Simulation summary

[r2SCAN] luzonite Ga3AlAs4 (P-43m, no. 215), Sn dopant on a Ga site (Sn_Ga), ordered phase of the alloy: Bader charge of the Sn atom (defect charge +1) = 0.86 e
[optB88-vdW//rev-vdW-DF2] reaction Ir(EtCp)(CO)2* → Ir(cyclo[C(CHCH3)CHCHCHCH])(CO)2* + H* on Ir(111) precovered with 1.9 (EtCp) per nm², surface cell area 1.61 nm² (remark: the same calculation in rev-vdW-DF2 missed its lab check on clean surfaces' barriers; an adsorbate's ring lies on the surface, and has nearly left its metal): activation barrier from the adsorbed reactant = 0.45 eV
[PBEsol] defective SrZrO3 in the perovskite structure with 1 Sr vacancy and 2 Zr-site Nb per 8 f.u., stress-free P1 cell, most stable ordering found, pseudocubic frame with a ≤ b ≤ c, single-domain state at 0 K, strain held fixed (remark: the same calculation in r2SCAN+rVV10 missed its lab check; the cell is polar, so this may be a frozen ferroelectric's response): mean static permittivity = 58.5, static permittivity along a = 60.7, static permittivity along b = 61.5, static permittivity along c = 53.3
[rev-vdW-DF2] amorphous InGaZnO4 with 6.9 OH per nm², band of the Si-Cl stretch of Cl bonded to Si (the lower in wavenumber of 2 such; one mode per cell) at the reacting site after the step O-Si(SiCl3)Cl2* + H2O → O-Si(SiCl3)Cl(OH)* + HCl (earlier: Si2Cl6 binds at O-H and loses Cl as HCl; SiCl3 = trichlorosilyl), 1.2 nm² cell (remark: not checked against measurements; one small patch, and a learned potential made the glass; the product may have lower forms): infrared intensity (per cell, field normal to the surface) = 13 km/mol
[HSE06 ΔSCF on r²SCAN+rVV10 geometries] AlN(0001) with 3/4 ML of F (1 ML = one per top-layer Al atom), C atom (bonded to 3 H and N; C-N 1.50 Å) of intact adsorbed HNMe2, coverage = 1.00/nm2 (remark: its lab check passed, but had no case like this; the slab has an unscreened polarization field; the slab's own field lowers the top's lines by roughly 0.55 eV against the substrate's; a bond of the surface opens): core-level C 1s binding energy (from the vacuum level of the adsorbate-free surface, calibrated to one measured line) = 291.09 eV
[DLPNO-CCSD(T)/CBS//B3LYP-D4 plus ωB97M-V/SMD solvation] the aqueous cleavage of the Si-N bond of SiF3-N(SiH3)2 (a cluster model of silicon nitride) by HF2⁻, no further explicit waters, etchant at 1 mol/L, associative path (remark: this method missed its lab check; no saddle was found, so a constrained structure stands in for it; in ωB97M-V/SMD it lies below a neighboring minimum, so is no barrier from that side; with so few waters the separated reactants lie too high, so the etchant seems too reactive): Gibbs energy of the first transition state relative to the separated reactants (Si-F forms, 25 °C) = 27.5 kJ/mol
[DD-r²SCAN] rutile TiO2, Mg dopant on a Ti site (Mg_Ti), M_tot = 1 μ_B at q = -1, M_tot = 0 μ_B at q = -2 (remark: one charge is never the lowest (negative U); depends on the cell's size; from an extrapolated curve; such values missed their lab check): relaxation energy (charge -1, from the geometry of charge -2) = 1.25 eV, Huang Rhys factor (charge -1, from the geometry of charge -2) = 35
[r2SCAN] ZnO (space group P63mc) with 1.39% V occupancy of the Zn sites (5.9×10²⁰ V atoms per cm³), neutral dopants arranged periodically, fixed undoped r2SCAN cell, without spin-orbit interaction (remark: not checked against measurements): Fermi level above the conduction band edge (undoped host with as many electrons in rigid bands) = 0.869 eV, density of states at the Fermi level (undoped host with as many electrons in rigid bands) = 1.4e+21 per eV per cm³
[r²SCAN+rVV10 + transition-state theory with a kT/h prefactor] O vacancy near the interface of Al2O3 on cation-terminated In0.5Ga0.5As(001), 2.0 Å into the amorphous Al2O3 from interface 1, the upper cation-terminated (001) face of In0.5Ga0.5As against Al2O3, total charge 0, reaction: the O vacancy + H2 → 2 H on its cations (remark: one path at one site in one model; not checked against measurements): log10 of the zero-point-corrected forward rate per second (at 125 °C) = 3.9, log10 of the zero-point-corrected forward rate per second (at 400 °C) = 7.8, log10 of the zero-point-corrected reverse rate per second (at 125 °C) = -8.9, log10 of the zero-point-corrected reverse rate per second (at 400 °C) = 0.2
[rev-vdW-DF2//r²SCAN+rVV10] H-covered 3C-SiC(001) 2×1 surface, neutral P atom on C's site, 1.52 nm² surface cell (remark: r2SCAN+rVV10 missed its lab check; a carrier lies partly on the slab's underside): segregation energy from the eighth atomic layer to the second atomic layer (negative if favourable) = -0.47 eV, segregation energy from the eighth atomic layer to the fourth atomic layer (between the dimer rows) (negative if favourable) = -0.04 eV, segregation energy from the eighth atomic layer to the fourth atomic layer (under a dimer row) (negative if favourable) = 0.46 eV, segregation energy from the eighth atomic layer to the sixth atomic layer (negative if favourable) = 0.19 eV
[PBE0-D3(BJ)//ωB97X-D3(BJ)] protonolysis reaction WCl2F3(g) + HF(g) → WClF4(g) + HCl(g) (remark: the same calculation in ωB97M-V missed its lab check on transition metals' reaction enthalpies; strong spin-orbit coupling is left out): reaction enthalpy at 298 K = -1.9 kJ/mol
[rev-vdW-DF2] loss of one H atom from adsorbed CH2CH to the Rh(100) surface, leaving CH2C* and H* (remark: this method missed its lab check): activation barrier from the adsorbed reactant = 0.43 eV
[binary-encounter-Bethe (BEB) theory on G0W0 levels//ωB97X-D3(BJ)] gaseous Cu(nacnac)(C2H4), name: (N,N'-dimethyl-2,4-pentanediiminato)(ethylene)copper (remark: not checked against measurements): total electron-impact ionization cross section at 50 eV = 30.7 Å², total electron-impact ionization cross section at 70 eV = 32.9 Å², total electron-impact ionization cross section at 100 eV = 32.7 Å², total electron-impact ionization cross section at 200 eV = 27.0 Å², total electron-impact ionization cross section at 500 eV = 16.7 Å², total electron-impact ionization cross section at 1000 eV = 10.3 Å²
[LAK on r²SCAN geometries] amorphous In-Ga-Zn oxide (In:Ga:Zn = 2:1:2), O atom (bonded to 2 In and 2 Zn; to 2 In and 1 Zn without the defect; 3.00 Å from the defect) at an O vacancy holding two H (charge +2; as one H on metal and a hydroxyl; the missing O was bonded to 1 In, 1 Ga and 1 Zn; nearest metals Ga at 1.7 Å, In at 2.3 Å, Zn at 2.4 Å, In at 3.3 Å and Zn at 3.4 Å) (remark: such values missed their lab check; a learned potential made the glass; the sign means little, as η is near 1): quadrupole coupling C_Q of ¹⁷O = -1.84 MHz
[DD-RSH-CAM] cubic Dy2O3 (dysprosium oxide) (Ia-3, no. 206), Nb dopant on a Dy site (Nb_Dy), Wyckoff 8a site, 6-fold coordinated by O, mean neighbour distance 2.28 Å: distance from the Nb atom to its nearest neighbour, O (charge -1) = 2.30 Å, displacement of the Nb atom from the lattice site (charge -1) = 0.01 Å, distance from the Nb atom to its nearest neighbour, O (charge -2) = 2.21 Å, displacement of the Nb atom from the lattice site (charge -2) = 0.14 Å
[RPBE ΔSCF on r²SCAN+rVV10 geometries] uncovered (0001) face of cobalt, surface Co atom (bonded to 9 Co, and to 2 C and Mo of the adsorbate; 0.3 Å above the adsorbate-free surface's top heavy atom) beside intact adsorbed Mo(C6H6)2, coverage = 1.19/nm2 (remark: its lab check passed, but had no case like this; partly dissociated, with a bond stretched by over 18%; about the mean of a spin-split line): core-level Co 2p3/2 binding-energy shift (relative to the substrate's own line) = -0.12 eV
[binary-encounter-Bethe (BEB) theory on G0W0 levels//ωB97X-D3(BJ)] gaseous GaCl3(PH3), name: trichloro(phosphine)gallium (remark: not checked against measurements): total electron-impact ionization cross section at 100 eV = 16.8 Å², total electron-impact ionization cross section at 200 eV = 13.2 Å², total electron-impact ionization cross section at 500 eV = 7.79 Å², total electron-impact ionization cross section at 1000 eV = 4.78 Å²
[HSE06-D3(BJ)//r²SCAN+rVV10] InF3(01-12) slab, ligand transfer F* + Ga(NMe2)3 → NMe2* + GaF(NMe2)2, which hands NMe2 to a top In atom (originally bonded to 6 F), 1.17 nm² surface cell (remark: r2SCAN+rVV10 missed its lab check on barriers; a higher saddle may lie on the way; a lower path may exist; the saddle may be that of another motion): activation barrier (from the adsorbed state) = 1.63 eV, transition-state energy (relative to the separated reactants) = -1.28 eV
[ωB97M-V/SMD//B3LYP-D4] aqueous Hf-O scission with HF2⁻ as the etching species (HfF3-OHf(OH)3 cluster for HfO2), 3 additional explicit water molecules, 1 M etchant, pathway in which the metal first binds the incoming group (remark: this method missed its lab check; the change with temperature is unreliable; the metal has fewer neighbors than in many solids, so may react far more easily than its film; the metal may hold too few waters; ωB97M-V's barriers on metals are below measured ones; forms with a further bridge, which can be much lower, were left out): Gibbs energy barrier at 80 °C (largest rise from the reactants or any minimum reached first) = 57.5 kJ/mol, log10 of the Eyring rate per bond in s⁻¹ (80 °C, 1 mol/L of etchant) = 4.4
[HSE06] HfZrO4 (hafnium zirconium oxide) (Pc, no. 7), Sc–N complex (Sc_Hf–N_O), polar orthorhombic phase, Hf and Zr in alternate (001) planes, charge +1, spin 1/2, on the O site with 2 Hf and 1 Zr at a mean 2.11 Å, about C1 symmetry, nucleus: Hf with 7 O at 2.08 to 2.29 Å, 3.1 Å from the atom with the most spin (remark: the isotropic part lacks core polarization): principal ¹⁷⁷Hf hyperfine value (smallest in size) = 23.1 MHz, principal ¹⁷⁷Hf hyperfine value (middle in size) = 23.2 MHz, principal ¹⁷⁷Hf hyperfine value (largest in size) = 30.4 MHz
[optB88-vdW//rev-vdW-DF2] reaction Co(CH2CHCH2)(CO)3(g) + 2 SiH3N(CH3)2(g) → CoSi2(s) + 5/2 C2H2(g) + 2 HCN(g) + 3 CO(g) + 8 H2(g) (remark: this method missed its lab check, putting depositions too far uphill): electronic reaction energy = 11.80 eV, reaction free energy with each gas at 1 bar (200 °C) = 2.28 eV, reaction free energy with each gas at 1 bar (300 °C) = 0.65 eV, reaction free energy with each gas at 1 bar (400 °C) = -1.01 eV
[r²SCAN-D4/SMD//B3LYP-D4] reaction of H2O2 with Si(OH)3(SbH2) in water to give H2O and Si(OH)3(OSbH2), 1 mol dm⁻³ in pure water, undissociated forms, no explicit solvent (remark: checked against only a few measurements): Gibbs energy of reaction at 25 °C = -425.9 kJ/mol
[HSE06] a Si vacancy with added H near the interface of Si2N2O on Si(001), 3.5 Å into the Si from interface 1 (remark: one site in one model; a broken-symmetry spin state; not checked against measurements): binding energy (positive if bound) relative to a free H atom (charge +1 before and after) = 3.27 eV, binding energy (positive if bound) relative to a free H atom (charge 0 before and after) = 3.27 eV, binding energy (positive if bound) relative to a free H atom (Fermi level at the VBM of Si) = 3.27 eV, binding energy (positive if bound) relative to a free H atom (Fermi level at mid-gap of Si) = 3.27 eV
[PBEsol on HSE06 geometries] zinc-blende GaAs, Mn dopant on a Ga site (Mn_Ga), charge -1, spin 5/2, about Td symmetry, nucleus: Ga with 4 As at 2.42 to 2.47 Å, 4.02 Å from the atom with the most spin, mean of 12 alike (remark: the isotropic part lacks core polarization): isotropic ⁶⁹Ga hyperfine coupling a = 17.7 MHz, axial ⁶⁹Ga hyperfine coupling b (A∥ = a + 2b) = 0.67 MHz